First-principles data

| formula | system | method | remark | thermodynamic transition level ε(+1/0) relative to the Si valence band maximum [eV] | thermodynamic transition level ε(0/-1) relative to the Si valence band maximum [eV] |
|---|---|---|---|---|---|
| (110) silicon with a SiO₂ overlayer | Si dangling bond (backed by three Si, a centre of the Pb family) near the interface, 1.0 Å into the Si from interface 1 | HISS | one site in one model; the same calculation in HSE06 failed its lab check | 0.15 | 1.26 |